With DFT (r2SCAN), we obtain for Mg5Cd2Ga intermetallic (space group #140) a ΔEf of -0.08 eV atom⁻¹. With DFT-PBEsol, we obtain for zinc-blende gallium(III) nitride (space group #216) (temperature: 300, grain: 20) a phonon thermal conductivity κph in the best heat-conducting direction at 300 K (Boltzmann transport, PBEsol functional) of 215.42 W/m-K, an orientation-averaged κph at 300 K with all elements monoisotopic, from PBEsol Boltzmann transport of 303.23 W/m-K, a four-phonon scattering fraction for heat-carrying phonons at 300 K (BTE, PBEsol) of 6.8 %, a PBEsol BTE phonon MFP at 50% thermal conductivity accumulation at 300 K of 282.2 nm, an a-axis lattice thermal conductivity at 300 K (BTE, PBEsol) of 215.42 W/m-K and a κL along b at 300 K (BTE, PBEsol) of 215.42 W/m-K. Experiment gives GaN (P63mc) a thermal conductivity of 200 W/(m K) (single crystal, 1e+18 carriers per cm³, in the basal plane, 298 K, n-type, laser flash).